DFT results

We ran DFT-r2SCAN on Y2Cr2C3 (space group C2/m, monoclinic) and found that its bulk modulus B_0 is 131 GPa.
When Ba3Sr(O2)4 (space group Cmmm, orthorhombic) is calculated with r2SCAN+rVV10, the calculated energy band gap is 2.74 eV.
When the (0001) surface of Ta4Mo2Re2O23 (space group R32, rhombohedral) is calculated with band alignment in G0W0 (on r2SCAN's bands), the G₀W₀ ionisation potential (IP) is 9.78 eV and the G0W0 electron affinity of the most stable surface is 6.86 eV.
We ran DFT-r2SCAN on TiTa4C5 (space group R-3m, rhombohedral) and found that its cell volume per atom is 10.9 Å³ per atom.
When K3AlTe3 (space group P21/c) is calculated with r2SCAN+rVV10, the cell volume per atom is 38.4 Å³ per atom.
We ran r2SCAN+rVV10 on Ta15NbW16O87Te (space group R3m, rhombohedral) and found that its crystallographic density D_x is 6.43 g cm⁻³, its energy relative to competing phases is 76 meV atom⁻¹ and its atomization energy per atom is 6.88 eV atom⁻¹.
When Zn5Ni24VO30 (space group C2/m, monoclinic) is calculated with r2SCAN+U, the crystallographic density D_x is 6.75 g cm⁻³ and the energy relative to competing phases is 43 meV atom⁻¹.
When Li2Ca2SiTe (space group Pmc21, orthorhombic) is calculated with r2SCAN+rVV10, the ΔE_f is -0.89 eV atom⁻¹.
When the (116) surface of Sc5Zr2Ta3Os10 (space group I4/mmm, tetragonal) is calculated with DFT-r2SCAN, the workfunction is 4.05 eV.
We ran DFT-r2SCAN on TaRe4C3 (space group P-6m2) and found that its net magnetization is 0.00 Bohr magnetons per atom.
We ran the study of a defect (r2SCAN+rVV10, against HSE06's band edges, with one trapped carrier's self-interaction removed) on a sodium dopant on a calcium site in CaHgO2 (space group R-3m, rhombohedral) and found that its E_form (mid-gap Fermi level, growth conditions favoring the defect) is 0.77 eV.
When the (20-1) surface of Y4Ga2O9 (space group C2/m, monoclinic) is calculated with DFT-r2SCAN, the surface formation energy is 0.85 J/m^2.
We ran DFT-r2SCAN on La2NiHfO6 (space group P21/c, monoclinic) and found that its net magnetization is 0.00 Bohr magnetons per atom.
We ran DFT-r2SCAN on Ca3MnN3 (space group C2/m, monoclinic) and found that its ΔE_f is -0.70 eV atom⁻¹.
When Na3YI2Br4 (space group P21/c, monoclinic) is calculated with DFT-r2SCAN, the bulk modulus B_0 is 17 GPa.
When Eu4ZrN4 (space group C2/c) is calculated with DFT-r2SCAN, the crystallographic density D_x is 8.05 g cm⁻³, the energy relative to competing phases is 69 meV atom⁻¹, the atomization energy per atom is 5.02 eV atom⁻¹ and the total DOS at the Fermi energy is 1.01 per eV per atom.